When Rb2N2O3Se3 (Pm) is calculated with DFT (LDA) (remark: doubtful: it includes the strain energy of another functional's geometry), the E_f is -0.60 eV atom⁻¹.
We ran DFT-PBEsol on orthorhombic ordered InP0.5As0.5 (Pmn21, orthorhombic) and found that its compression modulus is 60 GPa.
When the (110) surface of zinc-blende Si0.5Ge0.5 (H-passivated thin film, t = 7.9 Å) is calculated with DFT-HSE06, the E_vac − E_VBM is 4.99 eV.
When a neutral antimony monovacancy (V_{Sb}) in trigonal ordered In0.5Al0.5As0.5Sb0.5 (P3m1, trigonal) (36-atom cell, chemical potentials of the pure elements) is calculated with DFT-PBEsol (remark: doubtful), the formation enthalpy is 3.03 eV.
When a 2D sheet of monoclinic GeBiSbTe4 (Pm, monoclinic) (1L) is calculated with DFT-HSE06 (remark: doubtful), the E_vac − E_VBM is 4.75 eV.
We ran rSCAN on a 2D sheet of ordered MoSe0.75S0.25Te (remark: doubtful: it includes the strain energy of another functional's geometry) and found that its mixing energy relative to isostructural MoSTe and MoSeTe sheets is -2.078 meV/atom.
We ran DFT-PBE on rhombohedral ordered LiMg0.5Zn0.5Ag2 (R-3m, rhombohedral) and found that its density of states within about 0.2 eV of the Fermi energy is 0.304 states/eV per atom, its G_Hill is 17.91 GPa, its Hill Young's modulus EH is 48.79 GPa, its second-order elastic constant C11 is 98.68 GPa, its second-order elastic constant C12 is 45.88 GPa and its second-order elastic constant C13 is 33.21 GPa.
We ran PBE+D3(BJ) on a zinc-on-aluminum substitution (Zn_{Al}) (site 4 of 4) in rhombohedral ordered Ga0.2Al0.8Sb (R3m, rhombohedral) (on 1 of 16 sublattice sites) and found that its calculated widest gap in the density of states around EF is 0.453 eV and its calculated energy of the lowest unoccupied state relative to the highest occupied state is 0.000 eV. Experiment gives Ga0.2Al0.8Sb (alloy, F-43m) a band gap of 1.49 eV (300 K, cast ingot, p-type 8.6e17 to 2.8e18 cm-3, optical).